Computed values

Formula	Case	Theory	Remark	Polarisation-induced change in mean electron barrier Δφn (both interfaces, up state minus down state) [eV]
FE BaTiO₃ (tetragonal, P4mm, (001) orientation) contacted on both sides by TiN(001) electrodes shorted together	16 cation planes thick, ending in TiO2 below and BaO above, rock-salt TiN strained to fit the film, abrupt single-domain model	RPBE on r²SCAN+rVV10 geometries	not checked against measurements; the electrode is strained by up to 6.1%; carriers spilled into the film in r2SCAN+rVV10, so barriers and fields reflect a pinned band edge, not the interface; rough, as the potential in the film isn't linear	0.16